First-principles data

DD-r2SCANH with spin-orbit coupling run on WHg2O4 (C2/c) finished: excess of the smallest direct bandgap over the fundamental bandgap at the DD-r2SCANH level = 0.14 eV
DD-r2SCANH with spin-orbit coupling run on ZnAg2SiTe4 (I-42m) finished: excess of the smallest direct bandgap over the fundamental bandgap at the DD-r2SCANH level = 0.00 eV
DD-r2SCANH with spin-orbit coupling run on Ga2MgTe2Se2 (C2) finished: excess of the smallest direct bandgap over the fundamental bandgap at the DD-r2SCANH level = 0.00 eV
DD-r2SCANH with spin-orbit coupling run on GaZn2AgS4 (I-42m) finished: excess of the smallest direct bandgap over the fundamental bandgap at the DD-r2SCANH level = 0.00 eV
DD-r2SCANH run on KNaS2 (P63/mmc) finished: excess of the smallest direct bandgap over the fundamental bandgap at the DD-r2SCANH level = 0.00 eV
DD-r2SCANH with spin-orbit coupling run on AlSiSe3 (P-31m) finished: excess of the smallest direct bandgap over the fundamental bandgap at the DD-r2SCANH level = 0.36 eV
DD-r2SCANH with spin-orbit coupling run on WTaCsO6 (Imma) finished: excess of the smallest direct bandgap over the fundamental bandgap at the DD-r2SCANH level = 0.15 eV
DD-r2SCANH run on NaDyW2O8 (I-4) (remark: 4f levels left out) finished: excess of the smallest direct bandgap over the fundamental bandgap at the DD-r2SCANH level = 0.03 eV
DD-r2SCANH with spin-orbit coupling run on NbO5As (P4/n) finished: excess of the smallest direct bandgap over the fundamental bandgap at the DD-r2SCANH level = 0.22 eV
DD-r2SCANH with spin-orbit coupling run on WCs2Se4 (Pnma) finished: excess of the smallest direct bandgap over the fundamental bandgap at the DD-r2SCANH level = 0.00 eV
DD-r2SCANH run on Nd3IO7 (C222_1) (remark: 4f levels left out) finished: excess of the smallest direct bandgap over the fundamental bandgap at the DD-r2SCANH level = 0.06 eV
DD-r2SCANH with spin-orbit coupling run on zircon-type ThSiO4 finished: excess of the smallest direct bandgap over the fundamental bandgap at the DD-r2SCANH level = 0.12 eV
DD-r2SCANH with spin-orbit coupling run on Al2Cu2SeS3 (C2) finished: excess of the smallest direct bandgap over the fundamental bandgap at the DD-r2SCANH level = 0.00 eV
DD-r2SCANH run on SmY15O24 (C2) (remark: 4f levels left out) finished: excess of the smallest direct bandgap over the fundamental bandgap at the DD-r2SCANH level = 0.04 eV
DD-r2SCANH with spin-orbit coupling run on tetragonal double perovskite GaSr2SbO6 finished: excess of the smallest direct bandgap over the fundamental bandgap at the DD-r2SCANH level = 0.00 eV
DD-r2SCANH with spin-orbit coupling run on In2Ge2O7 (P21/c) finished: excess of the smallest direct bandgap over the fundamental bandgap at the DD-r2SCANH level = 0.05 eV
DD-r2SCANH with spin-orbit coupling run on ZrPbO3 (Amm2) finished: excess of the smallest direct bandgap over the fundamental bandgap at the DD-r2SCANH level = 0.31 eV
DD-r2SCANH with spin-orbit coupling run on AlGaSb2 (P-4m2) finished: excess of the smallest direct bandgap over the fundamental bandgap at the DD-r2SCANH level = 0.16 eV
DD-r2SCANH with spin-orbit coupling run on URb2O4 (I4/mmm) finished: excess of the smallest direct bandgap over the fundamental bandgap at the DD-r2SCANH level = 0.46 eV